Computed values

With hybrid DFT (HSE06), we obtain for the (001) surface of wolframite-type FeMoO4 (space group P2/c) (4.9 Å film) (remark: doubtful: it includes the strain energy of another functional's geometry) a γ_surf of 0.31 J/m².